DFT results

| formula | space group | case | functional | remark | result |
|---|---|---|---|---|---|
| non-crystalline In-Zn oxide of metal composition In:Zn = 1:5 | - | O atom (neighbours Zn at 1.86 Å (which has 3 O), Zn at 1.95 Å (4 O), Zn at 2.14 Å (4 O), In at 2.17 Å (5 O); 2.46 Å from the defect) at an O vacancy (charge +2; the missing O was bonded to 1 In and 3 Zn; nearest metals Zn at 2.0 Å, Zn at 2.2 Å, Zn at 2.5 Å, In at 2.6 Å and In at 3.3 Å), smeared by 1 eV, energy axis anchored to the peak position measured for ZnO | r²SCAN with half a core hole | not checked against measurements; a learned potential made the glass | σ_peak (O K-edge absorption, 1st of 2 peaks) 0.71 Mb; oxygen K-edge photoabsorption cross section at peak 2 of 2 1.15 Mb |
| polar orthorhombic (Pca21) HfO2 with Al on 6.25% of the cation sites and W on 3.12% of the cation sites | - | no applied stress, Hf29Al2WO64 quasirandom supercell (one configuration), homogeneous reversal via polar-spacer layer interchange | HSE06 on r²SCAN+rVV10 geometries | not checked against measurements; may be too low, as this method's own top may lie elsewhere | barrier height for polarization switching 7.0 meV per formula unit |
| heavily germanium-doped BAs (F-43m, 1.1×10²¹ dopant atoms/cm³ on 3.12% of the arsenic sites) | - | periodic charge-neutral doping, pristine r2SCAN lattice constants, SOC not included | r²SCAN | not checked against measurements | Fermi level depth below the valence band maximum (undoped host, rigid-band approximation, same hole concentration) 0.391 eV; N(E_F) of the undoped host with rigid bands at the same hole concentration 4.7e+21 per eV per cm³ |
| α-quartz silica | P3221 | Zr_Si-S_O complex, charge +1, spin 1/2, about C1 symmetry, nucleus: Zr with 5 O at 1.90 to 2.57 Å and 1 S at 2.75 Å, part of the defect, 2.75 Å from the atom with the most spin | PBEsol on HSE06 geometries | - | quadrupole interaction constant eQV_zz/h for zirconium-91 -79.2 MHz; spin density integrated over the atom's Voronoi cell -0.010 electrons |
| magnesium oxide | Fm-3m | cleavage along the (111) plane, fracture surfaces ending in O and Mg layers respectively, originally 1.21 Å apart | r²SCAN | may depend on the slab's thickness | largest magnetic moment on any atom after complete rigid separation 0.86 μB |
| intermediate of HCl-mediated Ti-N bond scission in Ti(OH)3-NHTi(OH)3 (cluster model of the surface oxide on Ti nitride) in water | - | 3 further explicit waters, etchant at 1 mol/L, its parts already together, a path on which the metal first binds the new group; at this point: with the bond whole and a new group other than water on the metal | ωB97M-V/SMD//B3LYP-D4 | - | Wiberg bond order of the new Ti–Cl bond 0.58 |
| TiN(111) slab capped by a complete layer of NH in place of the next N plane | - | surface Ti atom (bonded to 5 N, and to N of the adsorbate; 1.1 Å below the adsorbate-free surface's top heavy atom; one of 2 alike) beside adsorbed atomic N, adsorbed at an areal density of 1.08/nm² | r²SCAN ΔSCF on r²SCAN+rVV10 geometries | its lab check passed, but had no case like this; an idealized termination; a bond of the surface opens | Ti 2p3/2 BE shift from the substrate signal 0.04 eV; Ti 2p3/2 CLS in the initial-state approximation, relative to the substrate peak -0.20 eV; final-state relaxation term in BE(Ti 2p3/2) − BE(substrate Ti 2p3/2) 0.24 eV |
| amorphous phase of In-Ga-Zn-O with 3:1:1 cation stoichiometry | - | O atom (bonded to 2 In, 1 Ga and 1 Zn; 3.55 Å from the defect) at an O vacancy (charge 0; the missing O was bonded to 3 In and 1 Zn; nearest metals In at 2.0 Å, In at 2.1 Å, Zn at 2.5 Å, In at 2.7 Å and Zn at 2.9 Å) | r²SCAN | not checked against measurements; a learned potential made the glass; it may ionize in a larger cell; with the core hole its sign may differ | O 1s XPS binding energy shift (initial-state approximation) referenced to the mean of all O sites in the defect-free film 0.08 eV; ΔE_B(O 1s, initial state) with respect to the same site in the defect-free cell -0.13 eV |